DFT results

Formula & Symmetry & Case & Method & Remark & Result \\
\hline
hexagonal MnCN2 & #194 & - & PBEsol, on the structure from HSE06 & - & electronic part of the relative permittivity from the PBEsol functional 7.15 \\
orthorhombic FeOCl & #31 & - & a study of an altermagnet's splitting in HSE06 (with r2SCAN+U's k-mesh correction) & - & HSE06-calculated average altermagnetic (AM) splitting of opposite-spin bands 0.007 eV \\
Li6BeSi2 & R-3m & - & GGA-PBE & - & formation enthalpy -0.18 eV/atom \\
corundum-type Ti2O3 & R-3c & - & r2SCAN+rVV10 & - & net magnetic moment μ 0.00 μB/atom \\
triclinic VNaTeO6 & #1 & non-spin-polarized & r²SCAN & - & atomic volume 14.0 Å^3/atom \\
tetragonal Co6Mn3Ge2As & #139 & - & r²SCAN & - & formation enthalpy -0.25 eV/atom \\
Co2F3 & R-3c & start: HSE06 & G0W0@HSE06 & - & G0W0 quasiparticle band gap with an HSE06 starting point 3.12 eV; minimum spin-conserving direct band gap (HSE06+G0W0) 3.41 eV; exchange splitting of the conduction band minimum from G0W0 on top of HSE06 0.00 eV; energy separation between spin-up and spin-down valence band maxima from one-shot GW on HSE06 0.00 eV \\
Ti2TaC2 & C2/m & - & r²SCAN & metallic, and in good metals electrons carry most of the heat & Debye-averaged speed of sound 4.51 km/s; fastest elastic wave speed in any crystal direction 7.46 km/s; slowest speed of sound in any crystal direction 3.35 km/s; acoustic impedance Z (polycrystal) 56.4 MRayl; Cahill's glass limit of the phonon thermal conductivity at 300 K 1.27 W m-1 K-1 \\